Simulation summary

Within r2SCAN with HSE06 band edges, the point defect V_S in AgCd2GaS4 (I-42m) is found to have a transition level above valence band (+2/0) of 0.93 eV and a transition level below conduction band (+2/0) of 1.17 eV.

The (110) surface of TaVO4 (I41md) (ending in 2 O over TaV) was studied in r2SCAN+U, where its outer atoms move out from slab middle (O) equals 0.06 Å.

L21 LaAg2In(111) surface (terminated by La over Ag) was studied in r2SCAN, where its work function equals 2.19 eV.

Within r2SCAN+rVV10, Sr4SnSe5(110) surface (I4) (terminated by half a plane of SnSe over SrSe) is found to have a surface energy of 0.63 J/m2.